* ordered Sb₀.₅P₁.₅Ga₀.₅Al₀.₅ (Imm2): DFT (PBE) E_form -0.10 eV atom⁻¹
* IrAl₂ (I4/mmm): DFT (PBEsol) E_form -0.70 eV atom⁻¹
* MgZn3S4 (R-3m): PBE+D3(BJ) (remark: doubtful: it includes the strain energy of another functional's geometry) E_form -0.88 eV atom⁻¹
* Sc3AlO6 (R3): DFT-LDA E_form -3.75 eV atom⁻¹
* Be₂BiBr (P3m1): PBE+D3(BJ) E_form 0.26 eV atom⁻¹
* Hf2Si3Ge5 (I-4m2): PET-MAD-S 1.6 (machine-learned potential) E_form 0.31 eV atom⁻¹
* Ge₆SSe₂Te₃ (C2/m): DFT-LDA (remark: doubtful: it includes the strain energy of another functional's geometry) E_form -0.13 eV atom⁻¹
* Ba₂MnAlO₅ (Imma): PBE+U E_form -2.92 eV atom⁻¹
* spinel Y₂CdS₄: MACE-MPA-0 (machine-learned potential) E_form -1.68 eV atom⁻¹
* Fe₃Co₃Pd₂Ni₄ (Cm): PW91 (remark: doubtful: it includes the strain energy of another functional's geometry) E_form 0.05 eV atom⁻¹
* ordered InP₀.₆As₀.₄ (R3m): PBE+D3(BJ) (remark: doubtful: it includes the strain energy of another functional's geometry) E_form -0.18 eV atom⁻¹
* GaSe (gallium selenide) (Fm3̄m): rVV10 (remark: doubtful: it includes the strain energy of another functional's geometry) E_form -0.36 eV atom⁻¹ [experiment: GaSe (phase not stated): formation enthalpy = -161.2 kJ/mol]
* Ca₃Ag₃SbPAs (P6̄): DFT (PBEsol) E_form -0.76 eV atom⁻¹
* Ga₄P₃N (P4̄3m): DFT-LDA E_form -0.37 eV atom⁻¹
* Hf₂Ti₃SiCN₃ (Imm2): DFT (PBE) E_form -1.28 eV atom⁻¹
* WSi₃O₈ (C2): DFT (r2SCAN) (remark: doubtful: it includes the strain energy of another functional's geometry) E_form -2.63 eV atom⁻¹
* InAlO₃ (Cm): DFT (PBEsol) (remark: doubtful: it includes the strain energy of another functional's geometry) E_form -2.22 eV atom⁻¹
* HgZnSTe (R3m): DFT-LDA E_form -0.32 eV atom⁻¹
* Eu₂NdMn₆Si₆ (I4/mmm): PBE+U E_form -0.43 eV atom⁻¹
* La₂NiSiSe₆ (P4/mmm): DFT (PBEsol) E_form -0.94 eV atom⁻¹
* ordered GeS₀.₂₅Se₀.₇₅ (Pmm2): DFT (PBEsol) (remark: doubtful: it includes the strain energy of another functional's geometry) E_form -0.22 eV atom⁻¹
* In4TeSe2S (P3m1): SevenNet-l3i5+D3(BJ) (machine-learned potential) E_form -0.44 eV atom⁻¹
* ordered In₀.₅Ga₀.₅As (P3m1): PW91 E_form -0.27 eV atom⁻¹
* ordered GaP₀.₈Sb₀.₂ (I4̄m2): DFT (r2SCAN) (remark: doubtful: it includes the strain energy of another functional's geometry) E_form -0.41 eV atom⁻¹
* ordered Hf₀.₅Ti₀.₅ (C2): DFT (PBE) (remark: doubtful: it includes the strain energy of another functional's geometry) E_form 0.04 eV atom⁻¹
* In₂Ga₂Al₃As₇ (I4̄m2): DFT (r2SCAN) E_form -0.50 eV atom⁻¹
* LiInTe₂ (lithium indium telluride) (P3m1): PET-MAD-S 1.6 (machine-learned potential) E_form -0.73 eV atom⁻¹
* VSiCSn (P3m1): PET-OMat-S (machine-learned potential) E_form 0.75 eV atom⁻¹
* ordered Sc₀.₅In₀.₅N (R3̄m): MACE-MPA-0+D3(BJ) (machine-learned potential) E_form -0.97 eV atom⁻¹
* LaMn4Co3O12 (Im-3): PBE+U E_form -1.96 eV atom⁻¹
* Hf6AlSiC4 (P-6m2): DFT (PBEsol) E_form -0.90 eV atom⁻¹
* ordered W₀.₅Mo₀.₅Si₂ (Cmmm): DFT (PBEsol) (remark: doubtful: it includes the strain energy of another functional's geometry) E_form -0.52 eV atom⁻¹